Computed values

Q: What does r²SCAN ΔSCF give for the complex formed by substitutional scandium on the gallium site and lithium in an interstitial position in wurtzite GaN [#186] (charge +1, atom: Sc with 4 N at 2.05 to 2.08 Å, part of the defect) (remark: such values missed their lab check, which had only other elements)?
A: The Sc 2p core-level binding energy shift relative to substitutional Sc on the Ga site in charge state 0 is 0.44 eV, the initial-state contribution to the Sc 2p core-level shift relative to substitutional Sc on the Ga site in charge state 0 is 0.44 eV and the final-state contribution to the Sc 2p core-level shift relative to Sc on the Ga site in charge state 0 is 0.00 eV.

Task: estimate the HSE06 result for In on Hf's site near the interface of amorphous HfO2 on amorphous InGaZn4O7 (2.6 Å into the amorphous HfO2 from interface 1, at a site bonded to 7 O) (remark: one site in one model; shallow levels aren't counted; includes a wider rearrangement of the stack).
Answer: thermodynamically stable charge state with EF at the valence band maximum of amorphous InGaZn4O7 1 e and stable charge state at the CBM of amorphous InGaZn4O7 -1 e

Q: What does DD-PBE0 on HSE06 geometries give for the complex formed by substitutional barium on the hafnium site and substitutional carbon on the oxygen site in monoclinic HfO2 (charge +1, spin 1/2, on the O site with 3 Hf at a mean 2.08 Å, about C1 symmetry, nucleus: O with 1 C at 1.42 Å and 3 Hf at 2.21 to 2.35 Å, 1.42 Å from the atom with the most spin) (remark: this charge is never the stable one)?
A: The isotropic part of the ¹⁷O hyperfine tensor is -12.7 MHz, the electron–nuclear dipolar coupling constant T for ¹⁷O (A∥ = A_iso + 2T) is -14.2 MHz, the oxygen-17 quadrupole coupling constant (QCC) is -7.49 MHz and the Voronoi atomic spin population ρ is 0.086 electrons.

Task: estimate the ωB97M-V//ωB97X-D3(BJ) result for the gas-phase reaction Cu[MeC(NMe)2] + NH2 → Cu(CH3NC(CH3)NCH2) + NH3 (Me-amd: N,N'-dimethylacetamidinate) (remark: this method missed its lab check on activation energies; the saddle lies below the separated products).
Answer: enthalpic barrier at 298 K from infinitely separated reactants along the doublet reaction path -115.8 kJ mol⁻¹

Q: What does ωB97X-D3(BJ) give for the gas-phase addition MoO2Cl2 + HBr → MoO(OH)BrCl2?
A: The 298 K reaction entropy at 1 bar is -133.5 J/(mol K) and the zero-point energy correction to the reaction enthalpy is 13.2 kJ mol⁻¹.

Task: estimate the optB86b-vdW on r²SCAN geometries result for substitutional cadmium on the carbon site in Ta2AlC (tantalum aluminum carbide) [#194] (remark: not checked against measurements).
Answer: heat of solution of cadmium (references: bulk Cd, diamond-phase carbon) 9.10 eV

Task: estimate the rev-vdW-DF2//r²SCAN+rVV10 result for the etch step (*O)(*Si)(*SiCl)SiCl + Cl(g) → (*Si)(*SiCl)SiCl2 + *O• (Cl• breaking the Si-O back bond, from the Si side; O inserted in one of its back bonds) on Cl-terminated Si(100)-(2×1) (one Cl per dimer atom) (cell area 1.18 nm²) (remark: not checked against measurements; other bonds change too; without the halogen atom's spin-orbit coupling).
Answer: ΔE_rxn from isolated reactants to product -1.18 eV

Q: What does harmonic transition-state theory on RPBE//rev-vdW-DF2 give for the reaction Si2H6* → 2 SiH3* on Si-terminated tetragonal WSi2(112) precovered with 14.5 Si per nm² (supercell area of 1.24 nm²) (remark: the layer rearranges into a lower form than its reference; the search may have missed a lower arrangement of the layer)?
A: The reactive sticking coefficient at 300 °C (log10) is -15.4.

Task: estimate the binary-encounter-Bethe (BEB) theory on G0W0 levels//ωB97X-D3(BJ) result for gaseous LaCl3(py) (name: trichloro(pyridine)lanthanum) (remark: not checked against measurements).
Answer: total electron-impact ionization cross section at 100 eV 27.6 Å², total electron-impact ionization cross section at 200 eV 21.5 Å², total electron-impact ionization cross section at 500 eV 12.4 Å² and total electron-impact ionization cross section at 1000 eV 7.45 Å²

Task: estimate the ωB97M-V//ωB97X-D3(BJ) result for the reactant complex of the gas-phase ligand exchange Ti(CH3)Cl3 + Al(N(CH3)2)3 → Ti(N(CH3)2)(CH3)Cl2 + Al(N(CH3)2)2Cl (singlet) (remark: not checked against measurements).
Answer: 298 K enthalpy referenced to the isolated reactants -72.3 kJ mol⁻¹

Q: What does harmonic transition-state theory on r²SCAN+rVV10//rev-vdW-DF2 give for Si2H6* → SiH3SiH2* + H* on Ir(111) with 2.5 nm⁻² of preadsorbed N,N'-dimethylacetamidinate (1.61 nm² cell, Me-amd: N,N'-dimethylacetamidinate) (remark: the same calculation in rev-vdW-DF2 missed its lab check on clean surfaces' barriers; the saddle is mainly another motion than the bond's breaking; further bonds break past the saddle)?
A: The base-10 logarithm of the reaction probability per incident gas molecule at 300 °C, if not blocked by the layer is -1.4.

Q: What does HSE06+rVV10 on r²SCAN+rVV10 geometries give for single Nb atom on freestanding GaSe monolayer with one Se vacancy in the top Se layer (remark: the same calculation in r2SCAN+rVV10 missed its lab check)?
A: The E_sheet + E_free atom − E_sheet+atom at the most stable site is 5.90 eV, the ΔETS for atom permeation, referenced to the gas-phase atom is -2.18 eV, the ΔE_min (ref. adatom on pristine sheet) is -4.57 eV and the relative energy of the pass-through transition state (zero: adatom on pristine sheet) is -0.85 eV.

Q: What does r2SCAN give for the substitutional Ti-S pair (both on Ru sites) in Ru [#194] (96-atom host supercell)?
A: The Ti–S distance in the lowest-energy configuration found is 2.67 angstrom.

Task: estimate the HSE06 result for substitutional copper on the hafnium site in hafnon (HfSiO4) (charge +1, spin 2, about C1 symmetry, nucleus: O with 1 Si at 1.63 Å, 1 Cu at 1.97 Å and 1 Hf at 2.28 Å, 1.97 Å from the atom with the most spin) (remark: a lower, rearranged state exists).
Answer: ¹⁷O principal hyperfine coupling constant (smallest in magnitude) -12.0 MHz, intermediate-magnitude principal value of the ¹⁷O hyperfine tensor -12.8 MHz, oxygen-17 hyperfine interaction tensor eigenvalue farthest from zero -28.0 MHz and A_iso^core(¹⁷O) 4.33 MHz

Task: estimate the optB88-vdW//rev-vdW-DF2 result for Al(CH2CHCH2)I2 adspecies on the Al termination of NiAl(100) (remark: the same calculation in rev-vdW-DF2 missed its lab check on binding energies).
Answer: harmonic-oscillator adsorption free energy at 10 Pa, 200 °C -2.31 eV, harmonic-oscillator adsorption free energy at 10 Pa, 300 °C -1.99 eV and harmonic-oscillator adsorption free energy at 10 Pa, 400 °C -1.67 eV

Q: What does transition-state theory on r²SCAN+rVV10 give for a single Fe adatom at a densely packed step edge of Cu(100) (remark: this method missed its lab check on barriers)?
A: The step-edge diffusion hop rate per path along the lower side of the step at 25 °C is 1.3e+07 s⁻¹, the step-edge diffusion hop rate per path along the lower side of the step at 100 °C is 1.5e+08 s⁻¹, the step-edge diffusion hop rate per path along the lower side of the step at 250 °C is 2.5e+09 s⁻¹ and the step-edge diffusion hop rate per path along the lower side of the step at 400 °C is 1.2e+10 s⁻¹.

Q: What does DD-PBE0 on HSE06 geometries give for Tc on Ga's site in zinc-blende GaP [F-43m] (charge -1, spin 1/2, about C3v symmetry, nucleus: P with 4 Ga at 2.35 to 2.37 Å, 6.02 Å from the atom with the most spin, mean of 3 alike) (remark: the isotropic part lacks core polarization)?
A: The A_iso(³¹P) is 85.7 MHz and the b(³¹P) (A∥ = a + 2b) is 5.41 MHz.

Q: What does LAK on r²SCAN geometries give for an O atom (bonded to 3 In; 2.91 Å from the defect) at an O vacancy holding one H (charge -1; as H on metal; the missing O was bonded to 3 In and 1 Zn; nearest metals In at 1.8 Å, In at 2.3 Å, Zn at 2.7 Å, In at 3.7 Å and In at 3.8 Å) in amorphous indium-zinc oxide (2:1 In:Zn) (remark: such values missed their lab check; a learned potential made the glass; it may ionize in a larger cell; metals trap two of the electrons, and in HSE06 such forms are almost never as stable as charge +1)?
A: The electric quadrupole coupling constant C_Q of the O-17 nucleus is 3.94 MHz.

Task: estimate the LAK on r²SCAN geometries result for an O atom (bonded to 1 In and 2 Zn; to 2 In and 2 Zn without the defect; 3.13 Å from the defect) at an O vacancy holding one H (charge -1; as H on metal; the missing O was bonded to 1 In and 2 Zn; nearest metals Zn at 1.8 Å, In at 2.4 Å, Zn at 2.4 Å, In at 3.4 Å and Zn at 3.7 Å) in amorphous indium-zinc oxide (1:1 In:Zn) (remark: such values missed their lab check; a learned potential made the glass; it may ionize in a larger cell; metals trap two of the electrons, and in HSE06 such forms are almost never as stable as charge +1).
Answer: electric quadrupole coupling constant C_Q of the O-17 nucleus 4.14 MHz

Q: What does r2SCAN give for nitrogen on the oxygen site near the interface of a-Al2O3 on a-InGa3Zn2O8 (site with 1 Al, 1 Ga and 1 Zn neighbors in amorphous InGa3Zn2O8, 0.2 Å away from interface 1) (remark: one site in one model; one charge is only metastable; the glass itself may hold the carrier; a nearby site is lower; a lower state of another sort isn't counted; includes a wider rearrangement of the stack; not converged with the cell's size; an unsure charge correction; its depth differs with its charge; the same calculation in HSE06 missed its lab check)?
A: The defect level (+5/+4) above EV of a-InGa3Zn2O8 is -0.17 eV.

Task: estimate the PBEsol result for the band of the bend of OH bonded to Si (mixed with the Si-O stretch of OH bonded to Si; 2 modes per cell) at the reacting site before the step O-SiMe3* + MgCp2 → O-Mg(C5H5)* + Si(C5H5)Me3 (earlier: SiMe3(NMe2) binds at O-H and loses NMe2 as HNMe2) on α-cristobalite SiO2(101) slab bearing 4.9 single silanols (≡Si-OH) per square nanometer of surface (1.6 nm² surface cell) (remark: not checked against measurements; rough, from few k-points).
Answer: integrated IR absorption intensity per cell, summed over both in-plane polarisations 160 km/mol

Q: What does RPBE give for interstitial O next to a vacancy of Al in Al2Ti [Cmmm] (vacancy on the 4j Al site, with the a axis shorter than b) (remark: not checked against measurements)?
A: The defect formation energy relative to the lowest-energy O site at the Al-rich limit where a native defect becomes spontaneous is 1.24 eV, the defect formation energy relative to the lowest-energy O site at the Ti-rich limit where a native defect becomes spontaneous is 0.54 eV and the relative formation energy of O (most stable site = 0) at chemical potentials midway between the two limits is 0.89 eV.

Q: What does TASK on r²SCAN geometries give for heavily scandium-doped GaAs (F-43m, 1.4×10²¹ dopant atoms/cm³ on 6.25% of the gallium sites) (periodic dopants in the neutral charge state, lattice vectors of the r2SCAN-relaxed undoped host, spin-orbit effects omitted) (remark: not checked against measurements)?
A: The height of the L valley above the bottom of the conduction band in the pure host is 0.340 eV and the doping-induced shift of the L valley relative to the conduction band edge is -0.095 eV.

Q: What does r²SCAN ΔSCF on r²SCAN+rVV10 geometries give for a surface O atom (bonded to H and 3 Zn; level with the adsorbate-free surface's top heavy atom) beside reacted HCOOH (split into CHO2 (on Zn) and H (on O)) on adsorbate-free wurtzite-type ZnO(10-10) (coverage = 0.75/nm2) (remark: other products may be lower)?
A: The O 1s BE (vs. E_vac of the adsorbate-free surface, one-point calibration to experiment) is 537.63 eV, the ΔEB(O 1s) relative to the substrate line is 2.16 eV, the initial-state contribution to the O 1s core-level shift relative to the substrate peak is 1.04 eV and the ΔBE_final(O 1s) vs. substrate peak is 1.12 eV.

Q: What does BEEF-vdW on rev-vdW-DF2 geometries give for an ordered monolayer of the alcohol C10H5F17O (R-OH → RO* + ½ H2, R = 1H,1H,2H,2H-perfluorodecyl) on clean nickel (111) surface (areal density 2.75 nm⁻², 1-molecule supercell) (remark: not checked against measurements)?
A: The energy change per molecule on reaction of the gas with the uncoated surface (negative if energy is released) is -1.07 eV and the substrate workfunction (WF) before SAM deposition is 5.28 eV.

Task: estimate the HISS result for the complex formed by substitutional germanium on the aluminum site and an oxygen-site vacancy in alpha-Al2O3 [#167] (total magnetic moment 0 μB for q = +1 and 1 μB for q = 0) (remark: such values missed their lab check).
Answer: vertical photoluminescence energy for electron capture at charge +1 1.51 eV, vertical defect-to-conduction-band transition energy, initial charge 0 4.40 eV, vertical PL energy, valence band hole captured by the defect at q = 0 5.04 eV and E_abs for hole photoemission to the valence band from q = +1 (vertical) 7.94 eV

Q: What does rev-vdW-DF2 give for SiH3Cl adsorbed on Ni-terminated δ-Ni2Si(100) (axes b < a < c) precovered with 5.7 CO per nm² (1.05 nm² cell) (remark: the layer rearranges into a higher form than its reference, and a lower one may exist; it may split as it lands)?
A: The d(Si_ads–Ni_surf), shortest is 2.25 angstrom, the d(H_ads–Ni_surf), shortest is 1.56 angstrom, the longest silicon-hydrogen bond length in the adsorbate is 1.77 angstrom and the intramolecular Si–Cl bond length of the adsorbed species is 2.07 angstrom.

Q: What does DD-PBE0 on HSE06 geometries give for the complex formed by substitutional nitrogen and substitutional sulfur in C [#227] (charge 0, spin 1/2, about Cs symmetry, nucleus: C with 3 C at 1.49 to 1.53 Å and 1 S at 1.77 Å, 1.77 Å from the atom with the most spin) (remark: this charge is never the stable one)?
A: The isotropic ¹³C hyperfine coupling constant is 166 MHz, the anisotropic ¹³C HFC A_aniso (A∥ = A_iso + 2A_aniso) is 11.1 MHz and the Voronoi atomic spin population ρ is 0.107 electrons.

Task: estimate the B3LYP-D4/C-PCM result for neutral Si–O bond hydrolysis in SiH(GeH3)2–OH (SiGe cluster model) in water (associative route in pure H₂O, 3 explicit waters in addition to the reactants) (remark: this method missed its lab check).
Answer: increase in Gibbs energy at 25 °C across the pair of points setting the barrier in ωB97M-V 98.2 kJ mol⁻¹

Task: estimate the r²SCAN+rVV10 result for a gain peak (mostly the scissor of NH2 bonded to Si) in the infrared difference spectrum (after less before, reacting groups only, field normal to the surface, 20 cm-1 line width) of the step Ru(chd)(CO)3 → Ru(chd)(CO)2* + CO (chd = 1,3-cyclohexadiene) on (0001)-oriented β-Si3N4 with 6.0 NH2 and 6.0 NH surface species per nm² (1.5 nm² surface cell) (remark: such values missed their lab check in r2SCAN+rVV10; the product may have lower forms).
Answer: ω_harm 1567 cm⁻¹

Task: estimate the PW6B95-D3(BJ)//ωB97X-D3(BJ) result for the protolytic ligand substitution of HfF4(g) with (CH3)3CNH2(g) that produces Hf((CH3)3CNH)F3(g) and releases HF(g) (remark: the same calculation in ωB97M-V missed its lab check on transition metals' reaction enthalpies).
Answer: enthalpy of reaction at 298 K 93.6 kJ mol⁻¹

Task: estimate the r²SCAN+rVV10 result for the reaction Ge-Se + H2O → Ge-OH + H-Se of one molecule with one Ge-Se bond in GeSe2 (amorphous) (for cleavage of one 2.41 Å bond selected for a low transition-state energy, where the attacked Ge has 4 Se neighbors and the departing Se has 2 Ge neighbors, with an Ge–Se–Ge angle of 108°) (remark: barely checked against measurements; a learned potential made the glass; probably about 0.2 eV too low, to judge by coupled cluster on molecules; the highest of 2 saddles).
Answer: energy of the transition state with respect to the separated reactants (free molecule and glass) 0.22 eV and barrier to reaction from the molecule's energetically most favourable state beside the bond 0.68 eV